DFT results

## a C vacancy near the interface of SiO2 on 4H-SiC(1-100), 5.6 Å into the 4H-SiC from interface 1, at a site bonded to 4 Si
TASK results
remark: one site in one model; a metastable level in HSE06; the same calculation in HSE06 missed its lab check
thermodynamic transition level ε(0/-1) relative to the 4H-SiC valence band maximum: 2.45 eV